Simulation summary

LDA run on ZrN (space group P6_3/mmc), -1.5% (0001) biaxial strain finished: density of states within about 0.2 eV of the Fermi energy = 0.270 states/eV per atom, strain-induced change in total energy = 10.12 meV atom⁻¹, ⟨σ∥⟩ (tension positive) = -9.507 GPa
PBE run on HfWN2 (space group P4/mmm) finished: density of states within about 0.2 eV of the Fermi energy = 0.541 states/eV per atom, average electron speed at the Fermi level = 6.263 10⁵ m/s
vdW-DF-cx run on InGaAl2Se6 (space group P-3m1), +1.5% (10-10) biaxial strain finished: density of states within about 0.2 eV of the Fermi energy = 0.369 states/eV per atom
r2SCAN run on Hg2TeS (space group Fmmm) finished: density of states within about 0.2 eV of the Fermi energy = 0.444 states/eV per atom